Calculated properties

At the PET-OMAD-S (machine-learned potential) level, N5 Sc4 Ti1 (I4/mmm) shows a bulk modulus of 213 GPa. According to GGA-PBEsol, F4 Ir1 O2 Rb2 (C2/m) has a bulk modulus of 24 GPa. At the GGA-PBEsol level, Sn1 Zr3 (Pm-3m) shows a bulk modulus of 110 GPa. At the GGA-PBEsol level, Pd7 Pt3 (C2/m) shows a bulk modulus of 231 GPa. According to PET-OMat-S (machine-learned potential), Au4 Sn1 (I4/m) has a bulk modulus of 104 GPa. According to GGA-PBEsol, Co3 Ni3 V1 (P63/m) has a bulk modulus of 238 GPa. At the HSE06+D3 level, Br2 H6 S1 Se1 (R3m) shows a bulk modulus of 12 GPa. According to GGA-PBEsol, KClF6 (R-3) has a bulk modulus of 15 GPa. At the r²SCAN level, ZrTi2MoGe2 (P4mm) shows a bulk modulus of 155 GPa. At the GGA-PBEsol level, In2 Sc3 Se6 (C2/m) shows a bulk modulus of 44 GPa. At the PET-MAD-S 1.6 (machine-learned potential) level, In1 Ti4 (Immm) shows a bulk modulus of 92 GPa. At the SevenNet-l3i5+D3(BJ) (machine-learned potential) level, Ag1 F6 K1 (R-3m) shows a bulk modulus of 26 GPa. At the GGA-PBEsol level, Ni1 Pd1 Sn4 (P4/mmm) shows a bulk modulus of 93 GPa. At the PET-OMat-S (machine-learned potential) level, Al1 Mn1 Si1 (Pnma) shows a bulk modulus of 183 GPa. At the GGA-PBEsol level, Au2 Ni1 Zn1 (P4mm) shows a bulk modulus of 168 GPa. At the PET-OMat-S (machine-learned potential) level, Cl6 K1 Li1 Pd1 (P312) shows a bulk modulus of 14 GPa. According to GGA-PBEsol, Ag1 In1 Pd1 Rh1 (F-43m) has a bulk modulus of 167 GPa. At the GGA-PBEsol level, Ca2 N1 Sb1 Zn1 (P4/mmm) shows a bulk modulus of 70 GPa. At the GGA-PBEsol level, Ba1 Ca1 Cu1 N1 (Cmcm) shows a bulk modulus of 44 GPa. According to GGA-PBEsol, As4 La1 Lu1 Na6 (C2/m) has a bulk modulus of 41 GPa. According to Stillinger-Weber (force field), ordered Cd0.625Hg0.375Te (P-4) has a bulk modulus of 42 GPa. At the GGA-PBEsol level, As1 Cs4 Mg1 P1 (R3m) shows a bulk modulus of 13 GPa. According to GGA-PBEsol, Y2ZnGa3 (P3m1) has a bulk modulus of 81 GPa. According to SevenNet-l3i5 (machine-learned potential), Cr3 N7 Ti4 (I4mm) (remark: not the ground state) has a bulk modulus of 261 GPa.